First-principles data

## ZrFeSb (P63mc, #186)
DFT-PBEsol results
lattice parameter a: 4.306 Å
lattice constant c: 6.649 Å
D_calc: 8.363 g/cc
average nearest-neighbor distance ⟨d_NN⟩: 2.613 Å

## Ga2SiO5 (Pnma)
TM results
computed direct gap E_g,dir: 3.639 eV

## Fe2PtNiN (P4/mmm, #123), at 10 GPa
DFT-PBEsol results
net magnetic moment μ: 1.18 μB/atom

## Rh5Co (P-3m1, #164)
DFT-PBEsol results
aggregate Young's modulus Y (VRH): 409.9 GPa
c11: 532.5 GPa
c12: 173.7 GPa
c13: 141.7 GPa
c33: 541.8 GPa
c44: 141.6 GPa

## ZrZn2Ga (P63/mmc, #194), in the ZrCu2Ga lattice
DFT (r2SCAN) results
computed band-gap energy: 0.00 eV

## La4CSeS (Imma, #74)
PET-MAD-S 1.6 (machine-learned potential) results
softest optical mode frequency at q = 0 (negative if unstable): 64.31 cm^-1

## CuHgScTe3 (Cm, #8)
DFT (r2SCAN) results
remark: doubtful
m_e*: 0.84 m₀

## Ba2GaSe4 (P21/c)
PET-OMat-S (machine-learned potential) results
V/N: 32.0 A^3/atom

## ditellurium iodide (C2/m, #12)
PET-OMat-S+D3(BJ) (machine-learned potential) results
modulus of rigidity (Hill average): 6.52 GPa
aggregate Young's modulus Y (VRH): 17.42 GPa
Voigt-Reuss-Hill Poisson ratio ν_VRH: 0.336

## NbW2Al (P4/mmm, #123), ordered P4/mmm structure with 67% unlike-atom pairs
TM results
remark: doubtful: it includes the strain energy of another functional's geometry
total-energy difference E − E(ordered I4/mmm): -66.74 meV/atom

## MoPt3Cu2 (P4/mmm, #123), biaxially strained by +1% in the (001) plane, cell otherwise fixed
DFT (r2SCAN) results
average nearest-neighbor distance ⟨d_NN⟩: 2.678 Å
shortest Cu nearest-neighbour distance: 2.635 Å
longest Cu–neighbour distance in the first coordination sphere: 2.796 Å

## C2H6Cl5TaTe (Cmc21, #36), sheared by +3.6% between the [010] and [001] axes
r2SCAN+D3(BJ) results
computed direct gap E_g,dir: 2.063 eV

## TiNi (P4/nmm)
GW (G0W0@PBEsol) results
average DOS within approximately ±0.2 eV of the Fermi level: 1.329 states/eV per atom
average electron speed at the Fermi level: 2.077 10⁵ m/s

## Mg2Hg2SSe3 (P3m1, #156)
DFT-PBEsol results
modulus of rigidity (Hill average): 14.17 GPa
aggregate Young's modulus Y (VRH): 38.91 GPa
c11: 72.56 GPa
c12: 44.99 GPa
c13: 36.82 GPa

## C10H11NTe (P-1, #2)
DFT (LDA) results
m_e*: 2.38 m₀

## Cu2CdGeS2Te2 (Fmm2)
PET-OMat-S (machine-learned potential) results
V/N: 24.6 A^3/atom

## KInS2 (Pna21, #33), +2% isotropic strain within the (100) plane
DFT (r2SCAN) results
lattice parameter a: 6.433 Å
b: 10.91 Å
lattice constant c: 6.669 Å
D_calc: 3.094 g/cc
average nearest-neighbor distance ⟨d_NN⟩: 2.657 Å
shortest S nearest-neighbour distance: 2.473 Å

## TaAsSe (P4/nmm, #129)
WC results
average DOS within approximately ±0.2 eV of the Fermi level: 0.718 states/eV per atom

## Hf2Ti2Cr3N7 (R3m, #160)
MACE-MPA-0 (machine-learned potential) results
modulus of rigidity (Hill average): 102.7 GPa
aggregate Young's modulus Y (VRH): 268.6 GPa
c11: 366.5 GPa
c12: 161.4 GPa
c13: 164.2 GPa
c33: 382.8 GPa

## KLuTe4 (P4/nbm)
DFT-PBEsol results
V/N: 32.3 A^3/atom

## Ca2Cd3Cu2 (C2/m, #12)
DFT (r2SCAN) results
formation enthalpy: -0.22 eV/atom

## antifluorite magnesium methanide
AK13 results
computed direct gap E_g,dir: 1.986 eV

## V5MoFe4 (P4/mmm, #123)
rVV10 results
formation enthalpy: -0.12 eV/atom

## Mg3Ni2In2 (R-3m, #166)
DFT-PBEsol results
softest optical mode frequency at q = 0 (negative if unstable): 77.79 cm^-1

## Y2SnC (P63/mmc)
rev-vdW-DF2 results
remark: doubtful: it includes the strain energy of another functional's geometry
formation enthalpy: -0.65 eV/atom

## Ta2IrAl3 (P63/mmc, #194)
rSCAN results
average DOS within approximately ±0.4 eV of the Fermi level: 0.488 states/eV per atom

## Ru4Ni5 (I4/mmm, #139)
SevenNet-l3i5 (machine-learned potential) results
softest optical mode frequency at q = 0 (negative if unstable): 110.2 cm^-1

## MnNiCu5 (Cm, #8)
PET-OMat-S (machine-learned potential) results
remark: not the ground state
V/N: 11.9 A^3/atom

## Sn3S3Se2Te (P3m1, #156), +0.8% isotropic strain within the (0001) plane
r2SCAN+rVV10 results
remark: doubtful: the average over energy may be far from the value at the Fermi level itself, and can even change the other way
average DOS within approximately ±0.2 eV of the Fermi level: 0.136 states/eV per atom

## Mo3Cd (Pm-3n, #223)
r2SCAN+rVV10 results
formation enthalpy: 0.35 eV/atom

## InScO3 (R3m, #160)
SevenNet-l3i5+D3(BJ) (machine-learned potential) results
remark: without LO-TO splitting
top zone-centre optical mode: 574 cm^-1

## Al2In2NPAs2 (Pmm2)
DFT (r2SCAN) results
lattice parameter a: 3.823 Å
b: 7.998 Å
lattice constant c: 5.498 Å
D_calc: 4.726 g/cc
average nearest-neighbor distance ⟨d_NN⟩: 2.270 Å